In₄Sb₂S₉ (space group #165) | AMSET without the carriers' screening of phonons (r2SCAN's bands fitted to HSE06's, with spin-orbit coupling) | share of polar phonons in the pure crystal's scattering of holes at 900 K 93 % | ratio of the best axis's peak power factor with holes at 900 K by AMSET to the worst axis's at that doping 4.3 | peak power factor with holes at 900 K by AMSET along the best axis 11.9 μW/(cm K²) | conductivity with 10¹⁹ holes per cm³ at 900 K by AMSET 4 S/cm | mobility with 10¹⁹ holes per cm³ at 900 K by AMSET 2 cm²/(V s)
wurtzite MgSe (space group P63mc) | AMSET without the carriers' screening of phonons (r2SCAN's bands fitted to HSE06's, with spin-orbit coupling) | share of polar phonons in the pure crystal's scattering of holes at 900 K 90 % | ratio of the best axis's peak power factor with holes at 900 K by AMSET to the worst axis's at that doping 1.2 | peak power factor with holes at 900 K by AMSET along the best axis 7.4 μW/(cm K²) | conductivity with 10¹⁹ holes per cm³ at 900 K by AMSET 3 S/cm | mobility with 10¹⁹ holes per cm³ at 900 K by AMSET 2 cm²/(V s)
Zn₃BeTe₄ (space group #215) | AMSET without the carriers' screening of phonons (r2SCAN's bands fitted to HSE06's, with spin-orbit coupling) | share of polar phonons in the pure crystal's scattering of holes at 900 K 91 % | ratio of the best axis's peak power factor with holes at 900 K by AMSET to the worst axis's at that doping 1.0 | peak power factor with holes at 900 K by AMSET along the best axis 19.6 μW/(cm K²) | conductivity with 10¹⁹ holes per cm³ at 900 K by AMSET 36 S/cm | mobility with 10¹⁹ holes per cm³ at 900 K by AMSET 22 cm²/(V s)
Sr₂PBr (space group #166) | AMSET without the carriers' screening of phonons (r2SCAN's bands fitted to HSE06's, with spin-orbit coupling) | share of polar phonons in the pure crystal's scattering of holes at 900 K 93 % | ratio of the best axis's peak power factor with holes at 900 K by AMSET to the worst axis's at that doping 26.7 | peak power factor with holes at 900 K by AMSET along the best axis 6.2 μW/(cm K²) | conductivity with 10¹⁹ holes per cm³ at 900 K by AMSET 1 S/cm | mobility with 10¹⁹ holes per cm³ at 900 K by AMSET 0.0 cm²/(V s)
SrTiN₂ (space group #129) | AMSET without the carriers' screening of phonons (r2SCAN's bands fitted to HSE06's, with spin-orbit coupling) | share of polar phonons in the pure crystal's scattering of holes at 900 K 96 % | ratio of the best axis's peak power factor with holes at 900 K by AMSET to the worst axis's at that doping 5.2 | peak power factor with holes at 900 K by AMSET along the best axis 33.7 μW/(cm K²) | conductivity with 10¹⁹ holes per cm³ at 900 K by AMSET 9 S/cm | mobility with 10¹⁹ holes per cm³ at 900 K by AMSET 6 cm²/(V s)
ordered Mg₀.₇₅Zn₀.₂₅O (space group #221) | AMSET without the carriers' screening of phonons (r2SCAN's bands fitted to HSE06's, with spin-orbit coupling) | share of polar phonons in the pure crystal's scattering of holes at 900 K 98 % | ratio of the best axis's peak power factor with holes at 900 K by AMSET to the worst axis's at that doping 1.0 | peak power factor with holes at 900 K by AMSET along the best axis 8.6 μW/(cm K²) | conductivity with 10¹⁹ holes per cm³ at 900 K by AMSET 5 S/cm | mobility with 10¹⁹ holes per cm³ at 900 K by AMSET 3 cm²/(V s)
LiSrSb (space group Pnma) | AMSET without the carriers' screening of phonons (r2SCAN's bands fitted to HSE06's, with spin-orbit coupling) | share of polar phonons in the pure crystal's scattering of holes at 900 K 98 % | ratio of the best axis's peak power factor with holes at 900 K by AMSET to the worst axis's at that doping 1.2 | peak power factor with holes at 900 K by AMSET along the best axis 7.3 μW/(cm K²) | conductivity with 10¹⁹ holes per cm³ at 900 K by AMSET 27 S/cm | mobility with 10¹⁹ holes per cm³ at 900 K by AMSET 17 cm²/(V s)
Sb2S3 (space group Pnma) | AMSET without the carriers' screening of phonons (r2SCAN's bands fitted to HSE06's, with spin-orbit coupling) | share of polar phonons in the pure crystal's scattering of holes at 900 K 95 % | ratio of the best axis's peak power factor with holes at 900 K by AMSET to the worst axis's at that doping 3.0 | peak power factor with holes at 900 K by AMSET along the best axis 6.4 μW/(cm K²) | conductivity with 10¹⁹ holes per cm³ at 900 K by AMSET 6 S/cm | mobility with 10¹⁹ holes per cm³ at 900 K by AMSET 4 cm²/(V s)
ordered AgIn₀.₅Ga₀.₅Se₂ (space group #82) | AMSET without the carriers' screening of phonons (r2SCAN's bands fitted to HSE06's, with spin-orbit coupling) | share of polar phonons in the pure crystal's scattering of holes at 900 K 89 % | ratio of the best axis's peak power factor with holes at 900 K by AMSET to the worst axis's at that doping 1.2 | peak power factor with holes at 900 K by AMSET along the best axis 12.0 μW/(cm K²) | conductivity with 10¹⁹ holes per cm³ at 900 K by AMSET 10 S/cm | mobility with 10¹⁹ holes per cm³ at 900 K by AMSET 6 cm²/(V s)
ordered Mg₀.₅Cd₀.₅Se₀.₅S₀.₅ (space group #156) | AMSET without the carriers' screening of phonons (r2SCAN's bands fitted to HSE06's, with spin-orbit coupling) | share of polar phonons in the pure crystal's scattering of holes at 900 K 92 % | ratio of the best axis's peak power factor with holes at 900 K by AMSET to the worst axis's at that doping 12.2 | peak power factor with holes at 900 K by AMSET along the best axis 9.7 μW/(cm K²) | conductivity with 10¹⁹ holes per cm³ at 900 K by AMSET 7 S/cm | mobility with 10¹⁹ holes per cm³ at 900 K by AMSET 4 cm²/(V s)
CaCd₂O₃ (space group #63) | AMSET without the carriers' screening of phonons (r2SCAN's bands fitted to HSE06's, with spin-orbit coupling) | share of polar phonons in the pure crystal's scattering of holes at 900 K 99 % | ratio of the best axis's peak power factor with holes at 900 K by AMSET to the worst axis's at that doping 45.4 | peak power factor with holes at 900 K by AMSET along the best axis 25.1 μW/(cm K²) | conductivity with 10¹⁹ holes per cm³ at 900 K by AMSET 3 S/cm | mobility with 10¹⁹ holes per cm³ at 900 K by AMSET 2 cm²/(V s)
hexagonal La2O2S (space group P-3m1) | AMSET without the carriers' screening of phonons (r2SCAN's bands fitted to HSE06's, with spin-orbit coupling) | share of polar phonons in the pure crystal's scattering of holes at 900 K 93 % | ratio of the best axis's peak power factor with holes at 900 K by AMSET to the worst axis's at that doping 3.7 | peak power factor with holes at 900 K by AMSET along the best axis 4.5 μW/(cm K²) | conductivity with 10¹⁹ holes per cm³ at 900 K by AMSET 2 S/cm | mobility with 10¹⁹ holes per cm³ at 900 K by AMSET 1 cm²/(V s)
Na₂GeP₂ (space group #72) | AMSET without the carriers' screening of phonons (r2SCAN's bands fitted to HSE06's, with spin-orbit coupling) | share of polar phonons in the pure crystal's scattering of holes at 900 K 93 % | ratio of the best axis's peak power factor with holes at 900 K by AMSET to the worst axis's at that doping 4.4 | peak power factor with holes at 900 K by AMSET along the best axis 6.4 μW/(cm K²) | conductivity with 10¹⁹ holes per cm³ at 900 K by AMSET 2 S/cm | mobility with 10¹⁹ holes per cm³ at 900 K by AMSET 1 cm²/(V s)
Al₂GeS (space group #122) | AMSET without the carriers' screening of phonons (r2SCAN's bands fitted to HSE06's, with spin-orbit coupling) | share of polar phonons in the pure crystal's scattering of holes at 900 K 89 % | ratio of the best axis's peak power factor with holes at 900 K by AMSET to the worst axis's at that doping 1.3 | peak power factor with holes at 900 K by AMSET along the best axis 44.2 μW/(cm K²) | conductivity with 10¹⁹ holes per cm³ at 900 K by AMSET 11 S/cm | mobility with 10¹⁹ holes per cm³ at 900 K by AMSET 7 cm²/(V s)
MgZn₂P₂ (space group #164) | AMSET without the carriers' screening of phonons (r2SCAN's bands fitted to HSE06's, with spin-orbit coupling) | share of polar phonons in the pure crystal's scattering of holes at 900 K 96 % | ratio of the best axis's peak power factor with holes at 900 K by AMSET to the worst axis's at that doping 1.3 | peak power factor with holes at 900 K by AMSET along the best axis 27.5 μW/(cm K²) | conductivity with 10¹⁹ holes per cm³ at 900 K by AMSET 17 S/cm | mobility with 10¹⁹ holes per cm³ at 900 K by AMSET 11 cm²/(V s)
ZrSnO₃ (space group #148) | AMSET without the carriers' screening of phonons (r2SCAN's bands fitted to HSE06's, with spin-orbit coupling) | share of polar phonons in the pure crystal's scattering of holes at 900 K 97 % | ratio of the best axis's peak power factor with holes at 900 K by AMSET to the worst axis's at that doping 2.2 | peak power factor with holes at 900 K by AMSET along the best axis 2.9 μW/(cm K²) | conductivity with 10¹⁹ holes per cm³ at 900 K by AMSET 10 S/cm | mobility with 10¹⁹ holes per cm³ at 900 K by AMSET 6 cm²/(V s)